DFT results

| Crystal | Space group | System | Method | Remark | Lowest optical phonon at the zone centre (negative if imaginary) [cm⁻¹] |
|---|---|---|---|---|---|
| Ruddlesden-Popper Sr3Fe2O6 | I4/mmm | +3% shear strain between [001] and [110] | rigid-ion Morse (force field) | not the ground state | 72.55 |